Computed values

Crystal & Space group & Theory & Remark & Result \\
\hline
Ba$_4$Fe$_5$Ga$_3$O$_{16}$ & No. 1 & HSE06 & - & maximum on-site magnetic moment 3.76 Bohr magnetons; saturation magnetic polarisation J$_s$ 0.13 T; energy by which FM order is favored over the best competing order -216 meV per magnetic atom \\
Cd4Zn7CoMo12O48 & P1 & r2SCAN+U & the magnetic order is undecided & maximum on-site magnetic moment 2.50 Bohr magnetons; saturation magnetic polarisation J$_s$ 0.01 T; energy by which FM order is favored over the best competing order 0.0 meV per magnetic atom \\
HfTi$_7$MnB$_{18}$ & No. 183 & r2SCAN & the magnetic order is undecided & maximum on-site magnetic moment 2.85 Bohr magnetons; saturation magnetic polarisation J$_s$ 0.14 T; modulus of the electron spin polarization P(E$_F$) 21 %; energy by which FM order is favored over the best competing order 2 meV per magnetic atom \\
BaMo$_2$TcO$_9$ & No. 164 & r2SCAN+U & - & maximum on-site magnetic moment 0.93 Bohr magnetons; saturation magnetic polarisation J$_s$ 0.00 T; modulus of the electron spin polarization P(E$_F$) 0.00 %; energy by which FM order is favored over the best competing order -101 meV per magnetic atom \\